Calculated properties

- vacancy-compensated Ga-doped rocksalt ZnO (Ga on 8.33% and vacancies on 4.17% of all cation sites), stress-free, one quasi-random Zn42Ga4O48 cell: DFT-PBEsol (remark: the same calculation in r2SCAN+rVV10 missed its lab check) relative energy (wurtzite phase = 0) 168.0 meV per formula unit
- cubic rocksalt (B1) GaN with beryllium and silicon substituting 25% and 25% of the cations, respectively, stress-free, one quasi-random Ga24Be12Si12N48 cell: HSE06 on r2SCAN+rVV10 geometries (remark: the same calculation in r2SCAN+rVV10 missed its lab check) relative energy (wurtzite phase = 0) 870.1 meV per formula unit